DFT results

- Y-Cu-Al compound Y2Cu7Al (P-4m2), substitutional Li impurity at the Cu site (site 2 of 5), 1 in 28: MACE-MPA-0 (machine-learned potential) substitution energy 0.06 eV